Computed values

Mo₄S₅SeTe₂ in P3m1, neutral antisite molybdenum on the tellurium sublattice (site 1 of 2), relative to the pure elements, supercell of 36 atoms by rev-vdW-DF2 -> defect formation enthalpy ΔHf 3.0 eV
GeSi₂N₄ in Pm, neutral germanium vacancy (site 2 of 2), relative to the pure elements, supercell of 28 atoms by PET-OMat-S (machine-learned potential) -> defect formation enthalpy ΔHf 8.7 eV